Computed values

a-HfO2-coated a-InGaZnO4, O atom (bonded to 1 H at 0.98 Å and 2 Hf at 2.09 to 2.31 Å; bonded to the added H; 4.1 Å into the amorphous HfO2 from the interface) at an O vacancy with added 2 H (charge +4; 5.3 Å into the amorphous HfO2 from the interface) in a stack / HSE06 (remark: one small model of the interface; includes a wider rearrangement of the stack; the passivant doesn't stay bonded at the defect) / intrinsic-atomic-orbital (IAO) charge of O (ground state): -0.80 e